Computed values

Crystal; Symmetry; Functional; Average Bader volume per K atom [Å^3]; Average Bader volume per Y atom [Å^3]; Average Bader volume per B atom [Å^3]
YKB12; Fm-3m, #225; r2SCAN; 15.5; 15.2; 9.3